First-principles data

| formula | space group | method | polycrystalline longitudinal sound velocity [km s⁻¹] | transverse wave speed c<sub>T</sub> in a polycrystalline solid [km s⁻¹] | Debye temperature derived from elastic moduli [K] |
|---|---|---|---|---|---|
| cubic calcium nickel chloride (CaNiCl<sub>3</sub>) | Pm-3m | MACE-MPA-0 (machine-learned potential) | 4.510 | 1.734 | 212.2 |
| rhombohedral Mg<sub>2</sub>SiGeO<sub>6</sub> | R3 | PBEsol | 8.784 | 5.048 | 793.8 |